DFT results

Crystal, Case, Theory, Remark, Result
amorphous SiO2 surface bearing 4.1 OH groups per nm², "reaction O-H* + SiH2(NEt2)2 → O-SiH(NEt2)2* + H2 (SiH2(NEt2)2 = bis(diethylamino)silane), 1.45 nm² cell, gas at 10 Pa", transition-state theory on ωB97M-V//r2SCAN+rVV10, r2SCAN+rVV10 missed its lab check on sticking probabilities; one patch of a glass that a learned potential made; the adsorbed and transition states count from slightly different forms of the surface; the slab has a lower form; with estimated vibrations, "common logarithm of the forward reaction rate coefficient (per second, from the adsorbed state) at 250 °C -3.0"
amorphous HfO2 surface bearing 6.7 OH groups per nm², "reaction GeH4 → GeH3* + H*, 1.19 nm² cell, gas at 10 Pa", transition-state theory on optB88-vdW//r2SCAN+rVV10, r2SCAN+rVV10 missed its lab check on sticking probabilities; one patch of a glass that a learned potential made; with estimated vibrations, "common logarithm of the forward reaction rate coefficient (per second, from the adsorbed state) at 250 °C -3.4"
amorphous Al2O3 surface bearing 7.2 OH groups per nm², "reaction [CHO2]* + MoO2Cl2 → Cl* + [CHO2]MoO2Cl* at a full inhibitor layer of HCOOH (bound by HCOOH + OH* → CHO2* + H2O; 4.5 per nm²), 1.11 nm² cell, gas at 10 Pa", transition-state theory on optB88-vdW//r2SCAN+rVV10, not checked against measurements; an unconfirmed saddle; one patch of a glass that a learned potential made; the slab has a lower form; with estimated vibrations, "common logarithm of the forward reaction rate coefficient (per second, from the adsorbed state) at 400 °C 1.9"
"β-Si3N4(0001) with mixed OH/NH termination (6.0 and 6.0 groups per nm², respectively)", "reaction N-H* + Ru(dmpd)2 → N-Ru(dmpd)* + Hdmpd (Ru(dmpd)2 = bis(2,4-dimethylpentadienyl)ruthenium), 1.50 nm² cell, gas at 10 Pa", transition-state theory on rev-vdW-DF2//r2SCAN+rVV10, this method missed its lab check on sticking probabilities; a higher saddle may lie on the way; the slab has a lower form; with estimated vibrations, "common logarithm of the forward reaction rate coefficient (per second, from the adsorbed state) at 250 °C -9.1"